Computed values

At the r2SCAN+rVV10//rev-vdW-DF2 level, CCHC(C)O adsorbed on the Mo (110) facet (remark: the same calculation in rev-vdW-DF2 missed its lab check) shows a formation energy (against CH4(g), H2O(g) and H2(g)) of 4.08 eV.

According to optB88-vdW//rev-vdW-DF2, Ru(CH3) adsorbed on Ru(0001) (remark: the same calculation in rev-vdW-DF2 missed its lab check) has a formation energy (against Ru(s), CH4(g) and H2(g)) of 1.32 eV.

At the hybrid DFT (HSE06) level, interstitial H near the interface of SiO2 on Si(001) (model 2) (0.4 Å into the Si from interface 2, bonded to 2 Si at charge +1, bonded to 1 Si at charge -1, Fermi level at the VBM of Si, against H2 molecules) (remark: one site in one model; not checked against measurements) shows a formation energy (charge 0) of 1.23 eV and a formation energy (charge -1) of 2.02 eV.

According to DFT (r2SCAN), an O vacancy near the interface of amorphous SiO2 on amorphous InGaZnO4 (3.1 Å into the amorphous InGaZnO4 from interface 2, at a site bonded to 1 Ga + 1 In + 1 Zn, Fermi level at the VBM of amorphous InGaZnO4, against O2 molecules) (remark: one site in one model; not checked against measurements) has a formation energy (charge +1) of 2.28 eV and a formation energy (charge 0) of 3.70 eV.

At the hybrid DFT (HSE06) level, O at an interstitial site in amorphous In-Ga-Zn oxide (In:Ga:Zn = 1:3:2 at. ratio) (at a site where it rests at charge 0 as a peroxide ion, with O bonded to Ga at 1.87 Å, Zn at 2.13 Å, In at 2.46 Å, and O bonded to In at 2.18 Å, In at 2.26 Å, Fermi level at the conduction band minimum, against ½O2) (remark: a learned potential made the glass; not checked against measurements, and a related check on crystals missed; one site in one model) shows a formation energy (charge 0) of 0.77 eV and a formation energy (charge -2) of -1.61 eV.

According to optB88-vdW//rev-vdW-DF2, Rh(CH3CH(CH2)CH3)F adsorbed on Al/Rh-terminated RhAl(110) (remark: the same calculation in rev-vdW-DF2 missed its lab check) has a formation energy (against Rh(s), CH4(g), HF(g) and H2(g)) of 2.17 eV.

At the hybrid DFT (HSE06) level, one H trapped in an O vacancy in amorphous InGaZnO₄ (site neighbors: 1 × Ga and 2 × Zn, 3-site mean, Fermi level: CBM, references: ½O₂, ½H₂) (remark: a learned potential made the glass; not checked against measurements) shows a formation energy (charge +1) of 2.71 eV.

According to optB88-vdW//rev-vdW-DF2, N(CH3)2 adsorbed on Si-terminated ZrSi2(021) (axes c < a < b) (remark: the same calculation in rev-vdW-DF2 missed its lab check) has a formation energy (against CH4(g), NH3(g) and H2(g)) of 0.42 eV.

According to HISS, V_Ge near the fully strained Si₀.₇₅Ge₀.₂₅/Si(001) heterointerface (2.1 Å into the Si0.75Ge0.25 from interface 1, at a site bonded to 4 Si, Fermi level at the VBM of Si0.75Ge0.25, against Ge) (remark: one site in one model; a nearby site is lower; a lower state of another sort isn't counted; not checked against measurements) has a formation energy (charge +2) of 4.71 eV, a formation energy (charge +1) of 4.60 eV, a formation energy (charge 0) of 4.72 eV and a formation energy (charge -1) of 5.37 eV.

At the hybrid DFT (HSE06) level, missing O atom near the interface of a HfO₂ film on GaN(0001) (2.5 Å into amorphous HfO₂ from interface 1 (Ga face, (0001), of GaN), site bonded to 3 Hf, EF at the GaN VBM, relative to O₂ molecules) (remark: one site in one model; not checked against measurements) shows a formation energy (charge +1) of 1.75 eV.

According to rev-vdW-DF2, C₂H₅ surface species on an Al₃Ti(110) slab with aluminum termination (remark: this method missed its lab check) has a formation energy (against CH4(g) and H2(g)) of 1.19 eV.

According to DFT (r2SCAN), fluorine substituting for oxygen in amorphous indium gallium zinc oxide (In:Ga:Zn = 2:1:3) (in place of an O atom that was bonded to Zn at 1.98 and 2.08 Å and In at 2.17 and 2.22 Å, Fermi level at the bottom of the conduction band, with 1/2 F₂ and 1/2 O₂ as references) (remark: a learned potential made the glass; not checked against measurements; one site in one model) has a formation energy (charge +1) of -1.37 eV.

According to RPBE//rev-vdW-DF2, c-C(O)CCHCH₂CCHCHCH₂/Rh(211) (remark: the same calculation in rev-vdW-DF2 missed its lab check) has a formation energy (against H2O(g), CH4(g) and H2(g)) of 11.38 eV.

At the RPBE//rev-vdW-DF2 level, SiCl₂OC(CH₃)(CHC(CH₃)(O)) on CoSi(100) terminated by both Co and Si (remark: the same calculation in rev-vdW-DF2 missed its lab check) shows a formation energy (against CH4(g), H2O(g), SiH4(g), HCl(g) and H2(g)) of 3.60 eV.

At the RPBE//rev-vdW-DF2 level, adsorbed SiN(C(CH₃)(NCH(CH₃)₂))(CH(CH₃)₂) on the silicon-terminated (111) surface of CoSi₂ (remark: the same calculation in rev-vdW-DF2 missed its lab check) shows a formation energy (against CH4(g), NH3(g), SiH4(g) and H2(g)) of 7.48 eV.

According to r2SCAN+rVV10//rev-vdW-DF2, H adatom on Ir(111) (remark: the same calculation in rev-vdW-DF2 missed its lab check) has a formation energy (against H2(g)) of -0.62 eV.

At the RPBE//rev-vdW-DF2 level, CH₂NCH adsorbed on the NiSi (010) facet terminated by nickel and silicon (b axis shortest, c axis longest) (remark: the same calculation in rev-vdW-DF2 missed its lab check) shows a formation energy (against CH4(g), NH3(g) and H2(g)) of 3.02 eV.

At the HSE06 (relaxed in HSE06) level, O at an interstitial site in amorphous In-Ga-Zn oxide (In:Ga:Zn = 3:1:1 at. ratio) (at a site where it rests at charge 0 as a peroxide ion, with O bonded to In at 2.19 Å, In at 2.24 Å, and O bonded to Zn at 2.05 Å, In at 2.21 Å, In at 2.22 Å, Fermi level at the conduction band minimum, against ½O2) (remark: a learned potential made the glass; not checked against measurements, and a related check on crystals missed; one site in one model) shows a formation energy (charge 0) of 1.01 eV, a formation energy (charge -1) of 0.63 eV and a formation energy (charge -2) of -0.33 eV.

At the RPBE//rev-vdW-DF2 level, Mo(NH)F2 adsorbed on Mo/N-terminated β-Mo2N(001) (remark: the same calculation in rev-vdW-DF2 missed its lab check) shows a formation energy (against Mo(s), HF(g), NH3(g) and H2(g)) of -1.86 eV.

At the optB88-vdW//rev-vdW-DF2 level, TaN adsorbed on N-terminated ε-TaN(10-11) (remark: the same calculation in rev-vdW-DF2 missed its lab check) shows a formation energy (against Ta(s), NH3(g) and H2(g)) of -0.61 eV.

According to HISS, an O vacancy near the interface of HfO2/SiO2 on Si(001) (0.2 Å into the Si from interface 4, the lower (001) face of Si against SiO2, at a site bonded to 2 Si, Fermi level at the VBM of Si, against O2 molecules) (remark: one site in one model; not checked against measurements) has a formation energy (charge 0) of 4.88 eV, a formation energy (charge -1) of 7.85 eV and a formation energy (charge -2) of 9.53 eV.

At the r2SCAN+rVV10//rev-vdW-DF2 level, Ru(PF3) adsorbed on Al-terminated RuAl(100) (remark: the same calculation in rev-vdW-DF2 missed its lab check) shows a formation energy (against Ru(s), HF(g), PH3(g) and H2(g)) of -1.70 eV.

According to rev-vdW-DF2, CCCH₂CHO adsorbed on the W (110) facet (remark: this method missed its lab check) has a formation energy (against CH4(g), H2O(g) and H2(g)) of 2.23 eV.

At the HISS level, O at an interstitial site in amorphous In-Ga-Zn oxide (In:Ga:Zn = 1:1:2 at. ratio) (at a site where it rests at charge 0 as a peroxide ion, with O bonded to Ga at 1.90 Å, In at 2.47 Å, and O bonded to Ga at 1.89 Å, Zn at 2.03 Å, Fermi level at the conduction band minimum, against ½O2) (remark: a learned potential made the glass; not checked against measurements, and a related check on crystals missed; a single hole may be bound too weakly; one site in one model; a lower form of another sort isn't counted) shows a formation energy (charge -1) of 0.80 eV.

At the optB88-vdW//rev-vdW-DF2 level, CH₃N(C)CH₂CNC adsorbed on the Ni (111) facet (remark: the same calculation in rev-vdW-DF2 missed its lab check) shows a formation energy (against CH4(g), NH3(g) and H2(g)) of 6.75 eV.

At the rev-vdW-DF2 level, SiHCH3 adsorbed on Si-terminated Mo3Si(110) (remark: this method missed its lab check; some starts fell apart, so it may be short-lived) shows a formation energy (against CH4(g), SiH4(g) and H2(g)) of -0.87 eV.

According to HISS, chlorine substituting for oxygen in amorphous indium gallium zinc oxide (In:Ga:Zn = 1:2:1) (site-averaged, EF at the CBM, relative to ½Cl₂ and ½O₂) (remark: a learned potential made the glass; not checked against measurements) has a formation energy (charge +1) of 2.07 eV.

According to HSE06 (relaxed in HSE06), Cl at an interstitial site in amorphous In-Ga-Zn oxide (In:Ga:Zn = 4:1:1 at. ratio) (where at net charge -1 it sits as a chloride ion forming 2.59 Å, 2.72 Å and 2.72 Å Cl–In bonds, electron chemical potential at the CBM, referred to (1/2)Cl₂) (remark: a learned potential made the glass; not checked against measurements; one site in one model) has a formation energy (charge -1) of -0.49 eV.

At the r2SCAN+rVV10//rev-vdW-DF2 level, CCCCC adsorbed on Si-terminated IrSi(011) (axes b < a < c) (remark: the same calculation in rev-vdW-DF2 missed its lab check) shows a formation energy (against CH4(g) and H2(g)) of 10.96 eV.

According to optB88-vdW//rev-vdW-DF2, BBB adsorbed on Si-terminated tetragonal MoSi2(112) (remark: the same calculation in rev-vdW-DF2 missed its lab check) has a formation energy (against BH3(g) and H2(g)) of -1.54 eV.

According to DFT (r2SCAN), chlorine interstitial (Cl_i) in amorphous Ga-Zn oxide with Ga:Zn = 1:5 (where the charge -1 state is a chloride ion with Cl bound to one Zn at 2.29 Å and another at 2.41 Å, Fermi energy at the conduction band edge, relative to half a Cl₂ molecule) (remark: a learned potential made the glass; not checked against measurements; one site in one model) has a formation energy (charge -1) of -1.93 eV.

According to HSE06 (relaxed in HSE06), fluorine interstitial (F_i) in amorphous In-Zn oxide with In:Zn = 1:3 (site occupied as fluoride at defect charge -1, F bound 2.02 Å from Zn and 2.19 Å from In, electron chemical potential at the CBM, ½F₂ reference state) (remark: a learned potential made the glass; not checked against measurements; one site in one model) has a formation energy (charge -1) of -2.84 eV.